First-principles data

* InSc₂Te₅ (space group C2/m, #12), NSP calculation: r2SCAN+rVV10 volume 31 Å³/atom
* GaP₄Si₂Zn (space group C2, #5): r2SCAN+rVV10 volume 19 Å³/atom